* amorphous InGaZnO4, O atom (bonded to 3 In; 3.04 Å from the defect) at an O vacancy holding one H (charge +1; as H on metal; the missing O was bonded to 2 In and 1 Ga; nearest metals Ga at 1.9 Å, In at 2.1 Å, In at 2.7 Å, In at 3.5 Å and In at 3.6 Å): HSE06 on r2SCAN geometries (remark: such values missed their lab check; a learned potential made the glass) C_Q(¹⁷O) 5.96 MHz